First-principles data

We ran RPBE//rev-vdW-DF2 on tetragonal dimolybdenum nitride (Mo₂N) in I4₁/amd (remark: not checked against measurements; has imaginary modes) and found that its heat of formation at 298 K from solid molybdenum and N₂ gas at 1 bar, with harmonic phonons is -0.148 eV per atom. We ran ωB97M-V/SMD//B3LYP-D4 on H₃PO₄-assisted hydrolysis of the Si–O bond in the SiO₂ cluster model Si(OH)₃-OSiH₃ in aqueous solution (with 3 extra explicit water molecules and 1 M etchant, via an associative route) (remark: this method missed its lab check; the change with temperature is unreliable) and found that its activation free energy at 80 °C (largest rise from the reactants or any earlier minimum) is 97.2 kJ mol⁻¹, its log10(k_Eyring/s⁻¹) per bond at 80 °C with 1 mol/L etchant is -1.5, its activation free energy at 160 °C (largest rise from the reactants or any earlier minimum) is 115.6 kJ mol⁻¹ and its log10(k_Eyring/s⁻¹) per bond at 160 °C with 1 mol/L etchant is -1.0. When the gas-phase EI fragmentation pathway Ru(O)H + e⁻ → RuO + H⁺ + 2e⁻ is calculated with ωB97M-V//ωB97X-D3(BJ) (remark: not checked against measurements), the thermochemical threshold Eth(0 K) is 16.24 eV. When the gas-phase dissociation Ga(MeCp)Me2 → Ga(MeCp)Me + CH3 is calculated with B2GP-PLYP-D3(BJ)//ωB97X-D3(BJ) (remark: not checked against measurements), the bond cleavage energy at 0 K is 3.11 eV.